Computed values

According to RPBE//r2SCAN+rVV10, the reaction Br(g) → Br(surface) on initially bare Ag(111), after adsorbing 10.4 Br per nm² (0.86 nm² cell) (remark: r2SCAN+rVV10 missed its lab check; a rebuilt layer, which a real surface needn't reach) has a coverage-averaged reaction energy, 0 → this coverage of -1.92 eV.

According to r2SCAN+rVV10//rev-vdW-DF2, CH2CHCH(CH2)O(ads) → CH2CCH(CH2)O(ads) + H(ads) on the Ir(100) surface (remark: the same calculation in rev-vdW-DF2 missed its lab check) has a transition-state energy relative to the adsorbed reactant of 0.52 eV.

At the r2SCAN-D4//ωB97X-D3(BJ) level, the encounter complex for gas-phase conversion of WHF5 and AlH3 into WH2F4 and AlH2F by ligand exchange (multiplicity = 1) (remark: not checked against measurements) shows an enthalpy at 298 K with respect to the infinitely separated reactants of -110.1 kJ/mol.

At the r2SCAN level, 0.781 at.% In-substituted Si (Fd-3m, impurity density 3.9×10²⁰ cm⁻³) (neutral dopant in a -43m configuration, repeated periodically, cell clamped at the dopant-free r2SCAN lattice) (remark: not checked against measurements) shows an average In nearest-neighbor distance of 2.518 Å, an In offset from the regular lattice position of 0.00 Å and a ⟨dNN⟩ of the replaced atom in the pure host of 2.357 Å.

According to ωB97M-V/SMD//B3LYP-D4, the aqueous-phase oxidation of Ga(OH)2(H2O)-AsH2 (a cluster representing GaAs) at the Ga-As bond by the HO2⁻ ion (3 extra explicit H2O, [etchant] = 1 M, multistep oxidation pathway) (remark: this method missed its lab check; the change with temperature is unreliable; probably too high, as this functional overestimates saddles with a long O-O bond; the metal has fewer neighbors than in many solids, so may react far more easily than its film; the metal may hold too few waters; ωB97M-V's barriers on metals are below measured ones) has a Gibbs free energy barrier at 80 °C (largest rise from the reactants or any preceding minimum, including off-path minima) of 102.5 kJ/mol and a log10 k (Eyring, per bond, k in s⁻¹, 80 °C, 1 M etchant) of -2.3.

According to r2SCAN, an In atom (neighbours O at 2.05, 2.08, 2.10, 2.12 and 2.17 Å; nearest metal Zn at 3.13 Å; 2.7 Å from the defect) at an O vacancy (charge +2; the missing O was bonded to 4 In; nearest metals In at 2.3 Å, In at 2.7 Å, In at 2.7 Å, In at 2.8 Å and In at 3.4 Å) in amorphous In-Zn oxide (In:Zn = 5:1) (remark: such values missed their lab check, which had only other elements; a learned potential made the glass) has a quadrupole coupling constant C_Q of ¹¹⁵In of 261 MHz and an EFG asymmetry parameter η of 0.52.

At the r2SCAN level, Na on Ru's site in amorphous Ru50Ti50 (mean over sites) (remark: this method missed its lab check; a learned potential made the glass; some hops end in hardly any well; only 1 site gave a value; sites were chosen for an easy hop of the host's atom) shows a relative activation energy for vacancy hopping vs Ru (barrier difference less binding) of -0.70 eV.

According to TASK, V_Al near the interface of coherently strained Al0.5Ga0.5N on GaN(0001) (in Al0.5Ga0.5N, 6.0 Å from interface 2 (GaN (000-1), N face, against Al0.5Ga0.5N), 4 N neighbours) (remark: one site in one model; one charge is only metastable; the defect moves or rebonds away from this site; a broken-symmetry spin state; the same calculation in HSE06 missed its lab check) has a trap energy ET − EV for the +2/+1 transition, with respect to the GaN valence band of -0.37 eV.

According to r2SCAN+rVV10, an isolated Pd atom adsorbed at the B-type ledge of Al(111) (triangular microfacet geometry) (remark: this method missed its lab check on metal adatoms; one such structure, met by chance) has an adsorption energy referenced to the free atom, for the incorporated or reconstructed state of -5.678 eV.

At the harmonic transition-state theory on RPBE//rev-vdW-DF2 level, chd* → cyclo[CH2CHCHCHCHCH]* + H* on the (0001) facet of Ru precovered with 7.9 CO per square nanometre (1.02 nm² cell, chd: 1,3-cyclohexadiene) (remark: any barrier to entering the layer is left out; may be too fast, as any rise to the separated fragments isn't counted) shows a log10(sr) at 300 °C, with sr the reactive sticking coefficient without blocking by the layer of -18.8.

At the PBEsol on HSE06 geometries level, Zr on the Hf site neighboring N on the O site in hafnia (Pca21, #29) (charge 0, spin 1/2, on the O site with 3 Hf at a mean 2.10 Å, about C1 symmetry, nucleus: Hf with 6 O at 2.04 to 2.26 Å and 1 N at 2.18 Å, 2.18 Å from the atom with the most spin) (remark: the electron may be partly the host's own) shows a spin density integrated over the atom's Voronoi cell of -0.005 electrons.

At the HSE06 on r2SCAN geometries level, an H atom (of a hydroxyl; nearest O at 0.979 and 1.98 Å; its O has In at 2.16 Å (which has 5 O), In at 2.36 Å (7 O), In at 2.47 Å (6 O)) at interstitial H (charge +1; as a hydroxyl; nearest metals In at 2.7 Å, In at 2.7 Å, In at 2.8 Å, In at 2.9 Å and In at 3.0 Å) in amorphous In-Ga oxide (In:Ga = 3:1) (remark: such values missed their lab check, which had only other elements; a learned potential made the glass; includes a lasting rearrangement of the glass) shows a ²H NMR quadrupolar coupling parameter C_Q of 0.254 MHz and an EFG asymmetry parameter η of 0.05.

According to r2SCAN+rVV10, an isolated Cl adatom on Re(0001) (remark: not checked against measurements) has an adatom binding energy relative to the free atom (negative = bound) of -4.142 eV.

According to HSE06 ΔSCF on r2SCAN+rVV10 geometries, a surface O atom (bonded to H and Al, and to Ga of the adsorbate; donating an H bond to O; level with the adsorbate-free surface's top heavy atom) beside intact adsorbed GaMe3 on AlN(10-10), with one OH on each top Al and one H on each top N (coverage 1.08 per nm²) (remark: its lab check passed, but had no case like this; the surface is metastable, as it has a lower form) has an O 1s BE (vs. E_vac of the adsorbate-free surface, one-point calibration to experiment) of 536.53 eV.

At the r2SCAN level, an H on metal at interstitial H (charge -1) in amorphous In-Ga-O with In:Ga = 1:1 (remark: such values missed their lab check, which had only other elements; a learned potential made the glass; some sites include a lasting rearrangement of the glass; most sites probably have a lower form) shows a mean magnitude of the ²H quadrupolar coupling constant C_Q over 32 sites of 0.069 MHz, a smallest ²H NMR quadrupolar coupling magnitude C_Q in a set of 32 sites of 0.032 MHz, a ²H nuclear quadrupole coupling constant C_Q (absolute value, maximum over 32 sites) of 0.106 MHz, a ²H C_Q magnitude std. dev. (1σ, 32 sites) of 0.021 MHz, an average of abs(C_Q) for hydrogen-2 over the 3 sites where it is bound to 2 Ga of 0.071 MHz and an average of abs(C_Q) for hydrogen-2 over the 4 sites where it is bound to 1 In of 0.056 MHz.

At the harmonic transition-state theory on rev-vdW-DF2 level, the reaction SiH3Cl* → SiH3* + Cl* on Si-terminated PtSi(011) (axes b < a < c) precovered with 3.8 CH2CHCH2 per nm² (A = 1.58 nm²) (remark: this method missed its lab check on clean surfaces' barriers; the barrier may be too high, as the path starts above the reactants' lowest state) shows a log10(k1/s⁻¹), forward step, T = 200 °C of 0.3, a log10(k1/s⁻¹), forward step, T = 300 °C of 2.2, a log10(k1/s⁻¹), forward step, T = 400 °C of 3.6, a log10 of the reverse rate constant in s⁻¹ at 300 °C, per site at unit coverages of -2.9 and a log10(sr) at 300 °C, with sr the reactive sticking coefficient without blocking by the layer of -10.0.

According to HSE06, substitutional Zr in diamond (carbon) (charge -1, spin 1/2, about D2d symmetry, nucleus: C with 4 C at 1.49 to 1.57 Å, 2.58 Å from the atom with the most spin, mean of 4 alike) has a ¹³C Fermi contact term a of -2.22 MHz, a ¹³C anisotropic hyperfine parameter b (A∥ = a + 2b) of 0.61 MHz and a spin density integrated over the atom's Voronoi cell of 0.008 electrons.

At the transition-state theory with Eckart tunneling on ωB97M-V//ωB97X-D3(BJ) level, the gas-phase protolysis Cu(P(CH3)3)Cp + HCOOH → Cu(P(CH3)3)(HCOO) + CpH (remark: this method missed its lab check on rates) shows a base-10 logarithm of the high-pressure-limit probability of reaction per collision at 100 °C of -7.4, a base-10 logarithm of the high-pressure-limit probability of reaction per collision at 200 °C of -6.8, a base-10 logarithm of the high-pressure-limit probability of reaction per collision at 300 °C of -6.5 and a base-10 logarithm of the high-pressure-limit probability of reaction per collision at 400 °C of -6.2.

At the PBEsol at r2SCAN's lattice level, interstitial H neighboring Nb on the Zr site in baddeleyite (zirconium dioxide) (C1-symmetric defect with net charge +1) shows a hydrogen–oxygen bond distance in the defect center of 0.998 Å and a d(H···O) from the defect H to the closest acceptor it faces of 1.894 Å.

At the PBEsol on HSE06 geometries level, Ir on the Si site in low quartz (silicon dioxide) (charge -1, spin 1, about C2 symmetry, nucleus: Ir with 4 O at 1.94 to 1.95 Å, part of the defect and with the most spin) (remark: transition-metal guests' couplings missed their lab check; the orbital term is left out, and may be large; the isotropic part lacks core polarization) shows an anisotropic ¹⁹³Ir hyperfine constant b (A∥ = a + 2b) of 7.00 MHz.

At the HSE06 level, S on the O site neighboring Fe on the Ga site in beta-gallium(III) oxide (charge +2, spin 5/2, on the O site with 3 Ga at a mean 1.91 Å and the Ga site with 6 O at a mean 2.00 Å, about C1 symmetry, nucleus: S with 1 O at 1.67 Å, 2 Ga at 2.25 to 2.37 Å and 1 Fe at 2.63 Å, part of the defect, 2.63 Å from the atom with the most spin) (remark: the isotropic part lacks core polarization) shows a ³³S Fermi contact hyperfine coupling of 12.6 MHz and a ³³S axial hyperfine coupling constant b (where A∥ = a + 2b) of 1.41 MHz.

At the harmonic transition-state theory on rev-vdW-DF2 level, the reaction Si2H6* → SiH3SiH2* + H* on Si-terminated MnP-type RhSi(011) (axes b < a < c) precovered with 4.4 PF3 per nm² (A = 1.58 nm²) (remark: this method missed its lab check on clean surfaces' barriers; any barrier to entering the layer is left out) shows a log10(sr) at 300 °C, with sr the reactive sticking coefficient without blocking by the layer of -2.5.

At the rev-vdW-DF2 level, the reaction Mo(CH2CHCH2)Cp(CO)2* → Mo(CH2CHCH)Cp(CO)2* + H* on Mo(110) precovered with 11.4 O per nm² (A = 1.75 nm²) (remark: the layer has a lower arrangement that the search missed; the layer rearranges into a higher form than its reference, and a lower one may exist) shows a length of the breaking C-H bond in the transition state of 1.76 Å, a modulus of the imaginary harmonic frequency of the transition structure on a rigid slab of 83 cm^-1, a net adsorbate charge at the transition state from Bader analysis of -1.76 e and a zero-point energy contribution to the forward activation barrier of -0.09 eV.

According to r2SCAN ΔSCF on r2SCAN+rVV10 geometries, a surface Ga atom (bonded to 3 N, and to Cl of the adsorbate; 0.2 Å below the adsorbate-free surface's top heavy atom; one of 2 alike) beside reacted SiCl4 (split into Cl3Si (on Ga and N) and Cl (on Ga)) on clean (10-10) surface of GaN (adsorbate coverage of 1.01 per nm²) (remark: its lab check passed, but had no case like this; other products may be lower) has a Ga 2p3/2 CLS relative to the substrate component of 0.43 eV, an initial-state term of ΔEB(Ga 2p3/2) relative to the substrate line of 0.36 eV and a final-state (screening) contribution to the Ga 2p3/2 binding energy shift from the substrate line of 0.07 eV.